Calculated properties

| Formula | Theory | Remark | Interface separation energy [J/m²] |
|---|---|---|---|
| P-6m2 WC(10-10) on Fm-3m LiH(100), fit 2 | r2SCAN+rVV10 | this method failed a lab check: work of separation | 1.32 |